Calculated properties

underdense amorphous InGaZnO4 of density 5.53 g/cm³, O atom (bonded to 2 In and 1 Zn; to 3 In and 1 Zn without the defect; 3.89 Å from the defect) at an O vacancy (charge +2; the missing O was bonded to 2 In, 1 Ga and 1 Zn; nearest metals Ga at 2.0 Å, Zn at 2.0 Å, In at 2.2 Å, In at 2.7 Å and In at 2.8 Å) by DFT (r2SCAN) (remark: not checked against measurements; a learned potential made the glass; without the cell's charged background, about 0.2 eV higher per unit of positive charge; with the core hole its sign may differ) -> initial-state O 1s binding-energy shift (relative to its element's mean in the defect-free film) 0.26 eV, initial-state O 1s binding-energy shift (relative to the same atom without the defect) 0.01 eV